Computed values

According to RPBE//rev-vdW-DF2, the reaction Rh(acac)(CO)2* → Rh(CO)2* + acac* on Rh(111) precovered with 11.4 Al per nm² (1.57 nm² cell, acac: acetylacetonate) (remark: the layer has a lower arrangement that the search missed; the barrier may be far too high, as the path may not begin at the reactant's lowest pose; the surface itself rearranges; the layer rearranges into a higher form than its reference, and a lower one may exist; the search may have missed a lower arrangement of the layer; it binds differently on the clean surface) has an energy of the transition state less that on the clean surface, both relative to the gas of -2.04 eV.
According to optB88-vdW//rev-vdW-DF2, CH₃CH(CH₃)OH* → CH₃C(CH₃)OH* + H* on Ir(111) at a MeCp precoverage of 1.9 nm⁻² (simulation cell of 1.61 nm² in the surface plane) (remark: the same calculation in rev-vdW-DF2 missed its lab check on clean surfaces' barriers; it binds differently on the clean surface; the clean surface's cell may differ in width) has an energy of the transition state less that on the clean surface, both relative to the gas of 0.08 eV.
At the RPBE//rev-vdW-DF2 level, the reaction Ru(EtCp)2* → Ru(cyclo[C(CH2CH3)CCHCHCH])(EtCp)* + H* on Ru(10-15) precovered with 5.9 O per nm² (simulation cell of 1.69 nm² in the surface plane) (remark: the layer rearranges into a higher form than its reference, and a lower one may exist; the search may have missed a lower arrangement of the layer; it binds differently on the clean surface) shows an energy of the transition state less that on the clean surface, both relative to the gas of 1.10 eV.
According to RPBE//rev-vdW-DF2, the SiH₂CH₃–H bond-breaking step SiH₃CH₃* → SiH₂CH₃* + H* on Si-terminated CoSi₂(111) with 1.3 iPr-amd nm⁻² preadsorbed (1.49 nm² cell, iPr-amd: N,N'-diisopropylacetamidinate) (remark: the clean surface's cell may differ in width; it binds differently on the clean surface) has an energy of the transition state less that on the clean surface, both relative to the gas of 1.15 eV.
At the r2SCAN+rVV10//rev-vdW-DF2 level, CH₃OH* → CH₃O* + H* on Mo(110) precovered with 4.5 N(CH₃)₂/nm² (simulation cell of 1.12 nm² in the surface plane) (remark: the same calculation in rev-vdW-DF2 missed its lab check on clean surfaces' barriers; the layer rearranges into a higher form than its reference, and a lower one may exist; it binds differently on the clean surface) shows an energy of the transition state less that on the clean surface, both relative to the gas of 0.56 eV.
At the optB88-vdW//rev-vdW-DF2 level, the reaction SiHCl3* → SiHCl2* + Cl* on Si-terminated IrSi(011) (axes b < a < c) precovered with 7.6 Si per nm² (1.57 nm² cell) (remark: the same calculation in rev-vdW-DF2 missed its lab check on clean surfaces' barriers; the clean surface's value is doubtful; the saddle is mainly another motion than the bond's breaking) shows an energy of the transition state less that on the clean surface, both relative to the gas of 0.25 eV.
According to RPBE//rev-vdW-DF2, the reaction Co(acac)3* → Co(CH3C(O)CHC(CH2)O)(acac)2* + H* on Co/Si-terminated CoSi(100) precovered with 10.2 H per nm² (1.56 nm² cell, acac: acetylacetonate) (remark: it binds differently on the clean surface) has an energy of the transition state less that on the clean surface, both relative to the gas of 2.08 eV.
According to optB88-vdW//rev-vdW-DF2, Si₃H₈(a) → SiH₃SiH₂SiH₂(a) + H(a) on Si-terminated t-MoSi₂(112) predosed to a coverage of 5.6 I atoms/nm² (simulation cell of 1.24 nm² in the surface plane) (remark: the same calculation in rev-vdW-DF2 missed its lab check on clean surfaces' barriers; the barrier may be far too high, as the path may not begin at the reactant's lowest pose; the surface itself rearranges; the layer rearranges into a higher form than its reference, and a lower one may exist; the search may have missed a lower arrangement of the layer; it binds differently on the clean surface) has an energy of the transition state less that on the clean surface, both relative to the gas of 0.90 eV.
At the rev-vdW-DF2 level, the elementary step Al(CH₃CH(CH₂)CH₃)3* → Al(CH₃CH(CH₂)CH₃)2* + CH₃CH(CH₂)CH₃* on a CH₂CHCH₂-precovered (1.8 nm⁻²) Al/Ni-terminated NiAl(110) slab (simulation cell of 1.64 nm² in the surface plane) (remark: this method missed its lab check on clean surfaces' barriers; the barrier may be too high, as the path starts above the reactants' lowest state; the saddle has no imaginary mode on a rigid slab; the layer rearranges into a higher form than its reference, and a lower one may exist; the clean surface's value is doubtful) shows an energy of the transition state less that on the clean surface, both relative to the gas of 0.27 eV.